With r²SCAN+rVV10, we obtain for an O vacancy near the amorphous-Al2O3/bixbyite-In2O3(001) interface (7.2 Å into the bixbyite In2O3 from interface 2, total charge 0, reaction: the O vacancy + H2 → 2 H on its cations) (remark: one path at one site in one model; an end point may not be fully relaxed; not checked against measurements) an energy of the transition state with respect to the neutral site plus free H2 of 1.56 eV and a FS energy referenced to the separated reactants, neutral site and gas-phase H2 of 0.29 eV.